Relaxed structures from a DFT study of Nb on Pt's site in free-standing monolayer 1T-PtS2

They can include metastable forms and reference structures, such as a clean host or a free molecule. Learned potentials proposed many of the starting structures, and made any amorphous part.

A slab (NbPt24S50, charge -2, net moment 1 μB), relaxed in HSE06:
75
Lattice="17.6268 0 0 -8.8134 15.2653 0 0 0 18" pbc="T T F"
S 15.652 1.012 7.648
S 1.858 1.121 7.705
S 3.592 4.111 7.737
S 0.167 4.152 7.672
S 5.306 1.037 7.767
S 8.801 1.026 7.779
S 12.275 1.011 7.789
S 14.115 4 7.821
S 7.074 4.096 7.76
S 10.577 4.08 7.779
S -1.758 7.099 7.762
S 1.787 7.139 7.755
S 5.326 7.14 7.756
S 8.838 7.131 7.786
S 12.348 7.103 7.786
S -3.536 10.168 7.76
S -0.004 10.171 7.765
S 3.53 10.17 7.767
S 7.063 10.167 7.773
S 10.578 10.176 7.78
S -5.301 13.239 7.772
S -1.775 13.233 7.768
S 1.74 13.225 7.787
S 5.253 13.205 7.777
S 8.791 13.194 7.755
Pt 3.53 0.02 8.989
Nb -0.122 0.213 9
Pt -1.725 2.987 9.001
Pt 12.325 3.029 9.025
Pt 1.827 3.112 8.991
Pt 5.313 3.069 8.989
Pt 8.812 3.056 9.006
Pt -3.502 6.066 9
Pt 0.028 6.106 8.975
Pt 3.554 6.13 8.978
Pt 7.07 6.12 9
Pt 10.591 6.103 9.019
Pt -1.767 9.144 8.982
Pt -5.285 9.154 9
Pt 1.761 9.161 8.995
Pt 5.295 9.168 8.998
Pt 8.822 9.171 9.011
Pt -7.062 12.232 8.999
Pt -3.539 12.211 8.989
Pt -0.021 12.202 9.001
Pt 3.5 12.198 9.012
Pt 7.031 12.219 9.011
Pt 5.204 15.24 9.009
Pt -1.773 15.264 9.003
Pt 1.727 15.253 9.023
S 7.054 2.028 10.234
S 10.55 2.023 10.246
S 3.565 2.052 10.223
S -1.709 5.041 10.179
S 1.8 5.14 10.212
S 5.304 5.106 10.214
S 8.82 5.089 10.236
S 12.358 5.073 10.239
S -3.512 8.123 10.214
S -0.008 8.146 10.222
S 10.589 8.147 10.24
S 3.525 8.157 10.221
S 7.055 8.154 10.232
S -5.288 11.193 10.219
S -1.781 11.177 10.214
S 1.73 11.187 10.24
S 5.263 11.189 10.233
S 8.813 11.211 10.227
S -7.008 14.249 10.244
S -3.523 14.232 10.227
S -0.033 14.223 10.245
S 13.948 1.932 10.328
S 3.457 14.21 10.264
S 6.914 14.217 10.295
S 0.109 2.217 10.352

A slab (NbPt24S50, charge -2, net moment 3 μB), relaxed in HSE06:
75
Lattice="17.6268 0 0 -8.8134 15.2653 0 0 0 18" pbc="T T F"
S 15.743 0.902 7.44
S 12.208 1.093 7.763
S 5.281 1.037 7.899
S 8.798 1.027 7.882
S 1.757 1.083 7.897
S 3.532 4.087 7.931
S 7.046 4.076 7.914
S 10.572 4.087 7.894
S 14.159 4.081 7.933
S -1.749 7.13 7.938
S 1.772 7.123 7.933
S 5.295 7.108 7.924
S 8.817 7.103 7.917
S 12.342 7.115 7.914
S 7.054 10.128 7.903
S -3.531 10.178 7.9
S 0.005 10.176 7.901
S 3.538 10.16 7.91
S 10.57 10.164 7.911
S -5.32 13.243 7.9
S -1.772 13.244 7.885
S 1.775 13.225 7.876
S 5.332 13.159 7.891
S 8.783 13.155 7.883
S 0.014 4.101 7.969
Pt 5.369 15.226 9.027
Pt 3.485 0.013 9.117
Pt 7.04 0.005 9.119
Pt 10.583 0.01 9.077
Nb 17.228 0.162 9.065
Pt -1.729 2.993 9.118
Pt 12.355 3.044 9.087
Pt 5.285 3.053 9.145
Pt 8.819 3.051 9.12
Pt 10.589 6.099 9.146
Pt 5.29 9.146 9.146
Pt 8.823 9.142 9.145
Pt -5.286 9.165 9.136
Pt -1.763 9.175 9.138
Pt 1.765 9.17 9.143
Pt -3.54 12.227 9.111
Pt 0.001 12.224 9.106
Pt 3.538 12.211 9.114
Pt 10.555 12.223 9.13
Pt 1.766 3.073 9.184
Pt -3.507 6.112 9.157
Pt 0.002 6.126 9.183
Pt 3.528 6.109 9.164
Pt 7.056 6.098 9.151
Pt 7.059 12.161 9.163
S 14.114 1.965 10.249
S 10.593 2.027 10.31
S -1.767 11.223 10.339
S 1.753 11.219 10.349
S 0.01 14.248 10.336
S -7.099 14.273 10.316
S -3.548 14.251 10.34
S 3.567 14.29 10.267
S 3.534 2.022 10.371
S 7.058 2.028 10.352
S 1.77 5.115 10.408
S 5.292 5.085 10.384
S 8.826 5.075 10.366
S 12.363 5.068 10.36
S 7.056 8.132 10.376
S 10.595 8.142 10.374
S -3.52 8.163 10.371
S -0.002 8.183 10.384
S 3.517 8.154 10.382
S -5.283 11.209 10.354
S 5.27 11.175 10.369
S 8.838 11.167 10.376
S 0.014 2.109 10.483
S -1.761 5.233 10.467
S 7.108 14.08 10.56

A slab (NbPt24S50, charge -1, net moment 2 μB), relaxed in HSE06:
75
Lattice="17.6268 0 0 -8.8134 15.2653 0 0 0 18" pbc="T T F"
S 15.684 0.878 7.47
S 5.285 1.025 7.947
S 12.358 1.004 7.926
S 1.768 1.1 7.915
S 7.048 10.137 7.945
S 10.566 10.161 7.948
S -5.323 13.24 7.937
S -1.773 13.235 7.943
S 1.764 13.217 7.946
S 5.277 13.161 7.918
S 8.771 13.163 7.9
S 8.823 1.01 7.953
S 0.005 4.103 8.021
S 3.532 4.086 7.971
S 7.062 4.065 7.96
S 10.596 4.065 7.962
S 14.161 4.078 8.004
S -1.758 7.13 8.005
S 1.762 7.123 7.988
S 5.294 7.106 7.964
S 8.825 7.104 7.967
S 12.346 7.112 7.971
S -3.536 10.176 7.961
S -0.006 10.175 7.971
S 3.521 10.163 7.965
Nb 17.263 0.195 9.034
Pt 5.318 15.225 9.102
Pt 3.48 0.014 9.151
Pt 7.04 0.001 9.171
Pt -1.721 2.995 9.187
Pt 8.827 3.043 9.18
Pt 12.371 3.036 9.172
Pt 1.773 3.079 9.221
Pt 5.289 3.05 9.183
Pt -3.511 6.112 9.224
Pt -0.002 6.125 9.242
Pt 3.528 6.107 9.206
Pt 7.058 6.094 9.19
Pt 10.59 6.093 9.196
Pt 5.285 9.141 9.186
Pt 8.814 9.146 9.182
Pt -1.772 9.173 9.204
Pt 1.756 9.164 9.203
Pt 12.331 9.165 9.187
Pt -3.55 12.226 9.163
Pt -0.009 12.219 9.176
Pt 3.522 12.196 9.18
Pt 7.034 12.172 9.176
Pt 10.542 12.227 9.155
Pt 1.782 15.259 9.163
S -7.122 14.275 10.341
S 3.535 2.024 10.406
S 7.056 2.028 10.401
S 10.597 2.02 10.392
S 14.138 1.966 10.353
S 5.295 5.081 10.419
S 8.822 5.071 10.414
S 12.353 5.06 10.416
S 3.52 8.147 10.428
S 7.049 8.129 10.413
S 10.579 8.137 10.412
S -3.535 8.164 10.432
S -0.006 8.178 10.446
S -5.307 11.216 10.393
S -1.782 11.224 10.403
S 1.747 11.208 10.42
S 5.27 11.167 10.414
S 8.81 11.185 10.394
S -3.557 14.261 10.378
S 0.006 14.254 10.393
S 3.575 14.259 10.371
S 0.031 2.1 10.518
S 1.774 5.112 10.455
S -1.761 5.227 10.53
S 6.967 14.16 10.479

A slab (NbPt24S50, charge -2, net moment 1 μB), relaxed in HSE06:
75
Lattice="17.6268 0 0 -8.8134 15.2653 0 0 0 18" pbc="T T F"
S 15.666 0.535 7.243
S 8.777 13.14 7.847
S 5.284 1.043 7.939
S 8.819 1.023 7.947
S 12.352 1.021 7.905
S 1.767 1.139 7.894
S 7.044 10.108 7.932
S 10.552 10.15 7.926
S 5.254 13.119 7.873
S -5.329 13.245 7.905
S -1.774 13.244 7.927
S 1.762 13.213 7.935
S 3.528 4.106 8.004
S 7.063 4.074 7.98
S 10.606 4.073 7.989
S 1.766 7.118 8.025
S 5.291 7.097 7.994
S 8.827 7.092 7.989
S 12.344 7.102 7.988
S -3.534 10.175 7.966
S -0.008 10.174 7.989
S 3.528 10.152 7.964
S -0.031 4.127 8.129
S 14.21 4.091 8.096
S -1.753 7.139 8.079
Nb 17.224 0.211 8.919
Pt 5.31 15.193 9.033
Pt 3.465 0.024 9.123
Pt -3.557 12.238 9.147
Pt 7.033 12.165 9.13
Pt 10.535 12.227 9.121
Pt 1.783 15.263 9.146
Pt 7.036 0.01 9.16
Pt 8.832 3.045 9.192
Pt 12.392 3.033 9.192
Pt 5.287 3.055 9.198
Pt 7.06 6.092 9.219
Pt 10.597 6.09 9.226
Pt 5.285 9.138 9.197
Pt 8.814 9.142 9.183
Pt -1.775 9.192 9.24
Pt 1.755 9.175 9.224
Pt 12.328 9.173 9.187
Pt -0.014 12.229 9.174
Pt 3.517 12.188 9.172
Pt -1.702 2.973 9.254
Pt 1.764 3.086 9.251
Pt -3.505 6.139 9.295
Pt 3.524 6.111 9.252
Pt -0.007 6.157 9.329
S 14.162 1.91 10.315
S -7.159 14.288 10.278
S 3.573 14.263 10.348
S 3.538 2.01 10.408
S 7.057 2.024 10.406
S 10.599 2.008 10.392
S 8.825 5.065 10.442
S 7.052 8.134 10.433
S 10.582 8.15 10.422
S -5.308 11.232 10.382
S 1.733 11.225 10.433
S 5.276 11.178 10.398
S 8.808 11.197 10.365
S -1.793 11.26 10.409
S 6.973 14.165 10.4
S -3.572 14.27 10.356
S 0.002 14.265 10.382
S 0.03 2.047 10.497
S 1.775 5.113 10.512
S 5.299 5.075 10.453
S 12.358 5.054 10.453
S -3.553 8.207 10.465
S -0.001 8.226 10.494
S 3.518 8.164 10.457
S -1.77 5.528 10.757

A slab (NbPt24S50, charge +2, net moment 1 μB), relaxed in rev-vdW-DF2:
75
Lattice="17.756 0 0 -8.878 15.3771 0 0 0 18" pbc="T T F"
S 15.788 1.061 7.46
S 8.881 1.014 7.749
S 12.446 0.998 7.742
S 7.089 4.104 7.74
S 10.657 4.104 7.725
S 14.237 4.081 7.739
S 8.874 7.203 7.736
S 10.663 10.276 7.737
S -5.319 13.343 7.726
S 8.862 13.352 7.663
S 5.318 1.009 7.759
S 0.015 4.063 7.76
S 3.517 4.074 7.777
S -1.763 7.163 7.768
S 1.759 7.164 7.781
S 5.312 7.195 7.753
S 12.455 7.181 7.755
S 0 10.244 7.782
S -3.541 10.259 7.768
S 3.539 10.268 7.78
S 7.103 10.341 7.768
S -1.77 13.318 7.765
S 1.775 13.311 7.775
S 5.309 13.326 7.75
S 1.676 0.987 7.851
Pt 3.534 0 9.001
Pt 7.106 0 8.998
Pt 10.656 0 8.998
Pt 14.212 -0.001 8.999
Pt 1.766 3.041 9.046
Pt 15.986 3.008 8.976
Pt 5.323 3.065 8.998
Pt 8.875 3.081 8.975
Pt 12.427 3.071 8.968
Pt -3.54 6.128 8.998
Pt -0.003 6.121 9.02
Pt 3.55 6.139 9.008
Pt 7.099 6.162 8.984
Pt 10.653 6.16 8.974
Pt -5.328 9.238 8.989
Pt -1.779 9.214 9.012
Pt 1.774 9.217 9.022
Pt 5.338 9.249 8.997
Pt 8.875 9.256 8.977
Pt -7.113 12.337 8.954
Pt -3.555 12.312 9.001
Pt -0.003 12.296 9.021
Pt 3.549 12.306 9.028
Pt 7.107 12.368 9.021
Nb 8.356 15.373 8.999
S 7.109 2.059 10.232
S 10.654 2.066 10.221
S 14.187 2.051 10.247
S -1.775 5.035 10.228
S 5.338 5.118 10.229
S 8.878 5.133 10.213
S 12.417 5.11 10.216
S -3.566 8.182 10.243
S 3.576 8.196 10.241
S 7.115 8.214 10.228
S 10.637 8.213 10.216
S -5.361 11.303 10.221
S 8.891 11.314 10.238
S -7.201 14.388 10.152
S -3.558 14.368 10.239
S 0.003 14.364 10.247
S -0.016 2.023 10.333
S 3.56 2.035 10.275
S 1.786 5.103 10.261
S -0.004 8.174 10.26
S -1.788 11.272 10.256
S 1.779 11.273 10.271
S 5.358 11.295 10.257
S 3.567 14.379 10.254
S 6.908 14.313 10.54

A slab (NbPt24S50, charge +1), relaxed in rev-vdW-DF2:
75
Lattice="17.756 0 0 -8.878 15.3771 0 0 0 18" pbc="T T F"
S 15.829 1.059 7.466
S 12.46 0.996 7.749
S 7.091 4.099 7.745
S 10.662 4.094 7.737
S 14.241 4.077 7.745
S 5.325 7.198 7.747
S 8.883 7.191 7.742
S 10.669 10.25 7.736
S -5.338 13.337 7.744
S 8.893 13.335 7.667
S 1.682 1.014 7.775
S 5.293 1.014 7.76
S 8.877 1.011 7.753
S 0.015 4.079 7.75
S 3.521 4.088 7.764
S -1.768 7.165 7.764
S 1.762 7.177 7.768
S 12.455 7.169 7.762
S -3.547 10.247 7.763
S -0.003 10.25 7.773
S 3.547 10.275 7.767
S 7.117 10.334 7.771
S -1.783 13.321 7.762
S 1.78 13.318 7.768
S 5.332 13.33 7.751
Pt 3.487 0 8.997
Pt 7.081 0 8.996
Pt 10.66 0 8.997
Pt 14.239 0 8.999
Pt 16.003 3.012 8.974
Pt 1.766 3.062 9.026
Pt 5.313 3.072 8.994
Pt 8.873 3.074 8.983
Pt 12.436 3.065 8.978
Pt -3.536 6.123 9.002
Pt 0.004 6.134 9.009
Pt 10.657 6.149 8.983
Pt 3.552 6.151 8.993
Pt 7.102 6.158 8.983
Pt -5.326 9.226 9
Pt -1.776 9.219 9.01
Pt 1.779 9.228 9.01
Pt 8.882 9.244 8.985
Pt 5.342 9.254 8.992
Pt -7.111 12.315 8.968
Pt -3.564 12.305 8.998
Pt -0.005 12.303 9.009
Pt 3.558 12.312 9.017
Pt 7.125 12.365 9.023
Nb 8.44 15.375 9.001
S 3.541 2.04 10.25
S 14.209 2.048 10.246
S 7.094 2.056 10.23
S 10.657 2.059 10.226
S -1.761 5.044 10.224
S 5.331 5.129 10.23
S 8.875 5.127 10.22
S 12.425 5.103 10.227
S -3.553 8.179 10.246
S 3.577 8.208 10.231
S 7.11 8.212 10.23
S 10.641 8.2 10.226
S -5.356 11.289 10.229
S -1.787 11.278 10.248
S 8.894 11.297 10.245
S -7.194 14.363 10.22
S -3.585 14.363 10.232
S -0.002 14.366 10.239
S 3.58 14.381 10.246
S 0.016 2.042 10.329
S 1.791 5.127 10.257
S 0.005 8.187 10.251
S 1.783 11.283 10.257
S 5.362 11.3 10.25
S 6.948 14.316 10.534

A slab (NbPt24S50, net moment 1 μB), relaxed in rev-vdW-DF2:
75
Lattice="17.756 0 0 -8.878 15.3771 0 0 0 18" pbc="T T F"
S 15.812 1.124 7.522
S 12.455 1.003 7.835
S 1.742 1.063 7.845
S 0.018 4.108 7.837
S 3.567 4.108 7.834
S 7.112 4.091 7.843
S 10.664 4.095 7.836
S 14.238 4.089 7.837
S 5.335 7.171 7.829
S 8.891 7.174 7.842
S 7.104 10.235 7.831
S 5.329 13.308 7.834
S 8.828 13.34 7.844
S 5.314 1.021 7.857
S 8.887 1.012 7.859
S -1.774 7.176 7.853
S 1.766 7.181 7.855
S 12.446 7.175 7.859
S -3.562 10.26 7.854
S -0.011 10.256 7.855
S 3.541 10.256 7.853
S 10.651 10.267 7.856
S -5.363 13.349 7.854
S -1.789 13.332 7.854
S 1.775 13.325 7.85
Pt 3.5 0.016 9.093
Pt 7.09 0.002 9.099
Nb 17.374 0.221 9.079
Pt -1.747 3.035 9.058
Pt 1.787 3.099 9.113
Pt 5.326 3.076 9.09
Pt 8.887 3.07 9.09
Pt 12.446 3.066 9.074
Pt -3.538 6.135 9.095
Pt 0.003 6.148 9.099
Pt 7.11 6.147 9.08
Pt 10.663 6.147 9.09
Pt 3.557 6.155 9.083
Pt -1.785 9.231 9.097
Pt 1.77 9.229 9.098
Pt 5.326 9.22 9.081
Pt 8.877 9.229 9.088
Pt 12.421 9.237 9.099
Pt -3.576 12.316 9.092
Pt -0.009 12.307 9.096
Pt 3.554 12.3 9.096
Pt 7.087 12.282 9.11
Pt 10.613 12.339 9.092
Pt 1.795 15.373 9.093
Pt 5.376 15.373 9.056
S 14.233 2.033 10.321
S 3.555 2.057 10.345
S 7.104 2.055 10.337
S 10.676 2.052 10.329
S -1.761 5.066 10.32
S 1.793 5.147 10.346
S 5.331 5.132 10.325
S 8.885 5.122 10.327
S 12.438 5.105 10.33
S -3.555 8.19 10.339
S -0.007 8.201 10.343
S 3.551 8.202 10.334
S 7.1 8.196 10.324
S 10.649 8.199 10.336
S -5.356 11.297 10.331
S -1.792 11.286 10.336
S 1.773 11.282 10.342
S 5.316 11.252 10.343
S 8.873 11.272 10.343
S -7.195 14.406 10.308
S -3.582 14.367 10.332
S 0.008 14.359 10.338
S 3.61 14.369 10.317
S 0.023 2.155 10.478
S 7.022 14.281 10.475

A slab (NbPt24S50, charge -1, net moment 2 μB), relaxed in rev-vdW-DF2:
75
Lattice="17.756 0 0 -8.878 15.3771 0 0 0 18" pbc="T T F"
S 1.849 1.04 7.464
S 15.881 1.051 7.501
S 3.644 4.141 7.525
S 5.348 1.02 7.589
S 8.878 1.026 7.615
S 12.4 1.017 7.62
S -0.027 4.034 7.631
S 7.113 4.113 7.59
S 10.655 4.112 7.602
S 14.237 4.053 7.638
S -1.774 7.15 7.612
S 1.765 7.151 7.599
S 5.335 7.183 7.592
S 8.887 7.2 7.611
S 12.438 7.171 7.616
S -3.552 10.247 7.61
S -0.006 10.238 7.609
S 3.55 10.25 7.609
S 7.111 10.282 7.615
S 10.651 10.286 7.626
S -5.328 13.315 7.6
S -1.775 13.32 7.613
S 1.765 13.322 7.62
S 5.318 13.323 7.616
S 8.871 13.434 7.657
Pt 3.569 0.001 8.821
Pt 5.332 3.078 8.823
Pt 3.558 6.134 8.823
Pt 7.108 6.162 8.842
Pt 1.774 9.207 8.844
Pt 5.331 9.238 8.849
Nb -0.001 0.467 8.915
Pt 1.724 2.992 8.856
Pt 15.987 3.021 8.908
Pt 8.879 3.079 8.851
Pt 12.415 3.066 8.861
Pt 0.002 6.117 8.853
Pt 14.211 6.125 8.86
Pt 10.654 6.16 8.857
Pt -5.332 9.235 8.855
Pt -1.777 9.207 8.852
Pt 8.878 9.254 8.862
Pt -3.556 12.3 8.854
Pt -0.005 12.287 8.86
Pt 3.547 12.298 8.861
Pt -7.118 12.356 8.865
Pt 7.109 12.35 8.866
Pt -1.776 15.372 8.854
Pt 1.762 15.368 8.871
Pt 5.297 15.374 8.858
S 10.648 2.046 10.11
S 14.168 2.032 10.135
S 3.558 2.057 10.059
S 7.093 2.051 10.091
S -1.773 5.09 10.108
S 1.8 5.069 10.054
S 5.331 5.125 10.071
S 8.877 5.132 10.091
S 12.423 5.119 10.104
S -3.555 8.183 10.092
S 0.003 8.179 10.096
S 3.547 8.182 10.086
S 7.101 8.214 10.092
S 10.652 8.213 10.103
S -5.335 11.285 10.096
S -1.781 11.259 10.1
S 1.771 11.255 10.099
S 5.328 11.287 10.103
S 8.874 11.317 10.103
S -3.541 14.343 10.103
S -0.011 14.334 10.114
S 3.524 14.33 10.127
S -7.08 14.402 10.11
S 7.078 14.386 10.125
S -0.151 2.157 10.536

A slab (NbPt24S50, charge -2, net moment 1 μB), relaxed in r2SCAN+rVV10:
75
Lattice="17.6178 0 0 -8.8089 15.2574 0 0 0 18" pbc="T T F"
S 15.656 0.568 7.262
S 8.773 13.16 7.844
S 5.275 1.031 7.93
S 8.813 1.014 7.936
S 12.346 1.014 7.899
S 1.75 1.114 7.891
S 3.523 10.145 7.938
S 7.043 10.103 7.905
S 10.547 10.155 7.91
S 5.251 13.128 7.856
S -5.329 13.237 7.901
S -1.776 13.232 7.92
S 1.757 13.204 7.926
S 3.526 4.093 7.976
S 7.057 4.063 7.956
S 10.599 4.062 7.965
S -1.754 7.129 8.046
S 1.755 7.107 8
S 5.286 7.089 7.963
S 8.823 7.088 7.961
S 12.345 7.091 7.968
S -3.535 10.169 7.953
S -0.01 10.167 7.973
S -0.036 4.108 8.095
S 14.203 4.069 8.067
Nb 17.194 0.234 8.971
Pt 3.458 0.018 9.14
Pt 7.029 12.164 9.133
Pt 10.527 12.224 9.134
Pt 5.312 15.192 9.053
Pt 7.03 0.004 9.172
Pt 5.282 3.048 9.199
Pt 8.826 3.039 9.194
Pt 12.381 3.027 9.197
Pt 3.521 6.102 9.24
Pt 7.056 6.086 9.209
Pt 10.592 6.084 9.221
Pt 5.282 9.131 9.188
Pt 8.807 9.138 9.179
Pt -1.776 9.178 9.238
Pt 1.754 9.166 9.222
Pt 12.319 9.166 9.19
Pt -3.557 12.227 9.16
Pt -0.016 12.217 9.183
Pt 3.514 12.178 9.174
Pt 1.781 15.25 9.158
Pt -1.698 2.978 9.274
Pt 1.764 3.076 9.251
Pt -3.503 6.119 9.282
Pt -0.008 6.137 9.313
S -7.165 14.285 10.32
S 14.159 1.917 10.357
S 3.536 2.009 10.439
S 7.051 2.023 10.432
S 10.593 2.007 10.42
S 7.048 8.126 10.443
S 10.573 8.141 10.439
S -5.311 11.221 10.414
S -1.793 11.24 10.438
S 5.277 11.168 10.41
S 8.802 11.186 10.392
S 3.571 14.249 10.378
S 6.975 14.164 10.441
S -3.573 14.26 10.391
S 0 14.252 10.415
S 0.024 2.059 10.543
S 12.352 5.05 10.471
S 1.774 5.101 10.519
S 5.295 5.073 10.465
S 8.82 5.063 10.455
S -3.549 8.186 10.483
S -0.005 8.204 10.511
S 3.518 8.152 10.467
S 1.732 11.21 10.459
S -1.77 5.459 10.738

A slab (NbPt24S50, charge -2, net moment 1 μB), relaxed in rev-vdW-DF2:
75
Lattice="17.756 0 0 -8.878 15.3771 0 0 0 18" pbc="T T F"
S 15.799 0.569 7.268
S 5.31 1.037 7.936
S 8.886 1.021 7.943
S 12.454 1.024 7.914
S 1.742 1.106 7.907
S 3.552 10.231 7.933
S 7.101 10.19 7.901
S 10.629 10.245 7.913
S 5.3 13.248 7.861
S -5.375 13.346 7.909
S -1.792 13.338 7.925
S 1.773 13.312 7.929
S 8.84 13.292 7.856
S 3.549 4.119 7.975
S 7.11 4.093 7.955
S 10.684 4.093 7.967
S 5.326 7.146 7.957
S 8.892 7.148 7.958
S 12.444 7.147 7.97
S -1.769 7.185 8.041
S 1.765 7.161 7.994
S -3.565 10.254 7.955
S -0.01 10.251 7.971
S -0.043 4.133 8.095
S 14.318 4.094 8.076
Nb 17.312 0.239 9.007
Pt 3.478 0.019 9.149
Pt 7.087 12.267 9.138
Pt 10.605 12.329 9.141
Pt 5.369 15.317 9.071
Pt 7.084 0.006 9.176
Pt 5.321 3.072 9.2
Pt 8.896 3.064 9.196
Pt 12.477 3.053 9.207
Pt 3.547 6.149 9.234
Pt 7.111 6.135 9.204
Pt 10.675 6.133 9.22
Pt 1.769 9.239 9.216
Pt 5.325 9.206 9.181
Pt 8.876 9.214 9.178
Pt 12.414 9.242 9.191
Pt -1.79 9.252 9.234
Pt -3.586 12.325 9.164
Pt -0.016 12.315 9.184
Pt 3.544 12.277 9.174
Pt 1.799 15.372 9.164
Pt -1.711 2.999 9.291
Pt 1.774 3.095 9.254
Pt -3.531 6.166 9.279
Pt -0.008 6.182 9.306
S -7.24 14.409 10.325
S 14.273 1.935 10.379
S 3.562 2.026 10.445
S 7.104 2.042 10.433
S 10.675 2.026 10.427
S 7.102 8.192 10.437
S 10.653 8.209 10.437
S -5.355 11.312 10.417
S -1.806 11.326 10.437
S 5.323 11.257 10.405
S 8.873 11.274 10.397
S -3.603 14.374 10.395
S 0.001 14.366 10.416
S 3.602 14.36 10.384
S 1.787 5.139 10.513
S 5.336 5.115 10.459
S 8.888 5.106 10.451
S 12.448 5.094 10.474
S -3.574 8.249 10.481
S 3.547 8.216 10.457
S -0.006 8.264 10.504
S 1.748 11.297 10.457
S 7.041 14.283 10.472
S 0.022 2.067 10.564
S -1.782 5.49 10.732
